{"compound": "Hf0.5Zr0.5O2 in the tetragonal P42/nmc phase with 6.25% silicon substitution on the cation sublattice", "system": "clamped to the polar phase's (001) plane at +1% biaxial strain, in its own lowest orientation, one quasi-random Hf15Zr15Si2O64 cell", "method": "r2SCAN", "remark": "the same calculation in r2SCAN+rVV10 missed its lab check; the tetragonal cell is distorted, and is tetragonal only on average", "energy relative to the monoclinic film [meV per formula unit]": 29.5}